* zinc blende indium antimonide (F-43m), Ca replacing In: r²SCAN+rVV10 with HSE06 band edges (remark: an unsure finite-size correction; spin-orbit coupling matters here, and is left out; may be too deep; only probably shallow; this method missed its lab check) transition level above valence band (0/-1) 0.08 eV, transition level below conduction band (0/-1) 0.28 eV